DFT results

formula; symmetry; case; method; result
TiWAl₄; Amm2; neutral missing titanium atom, supercell size: 36 atoms; r2SCAN; density of states within about 0.4 eV of the Fermi level 0.515 states/eV per atom
VNbN2; Cmc21; (110) surface, 3.9 Å film; LDA; theoretical band gap 0.00 eV
half-Heusler MgPtSb; F-43m; (110) surface, 9.0 Å film; PBE; "mean distance to the nearest neighbour 2.657 Å; distance between the film's outermost nuclei 6.993 Å; shortest distance between two atoms 2.587 Å"
magnesium metasilicate; C2/m; (100) surface plane, slab thickness = 5.2 Å; HSE06@PBE; ionization potential 7.74 eV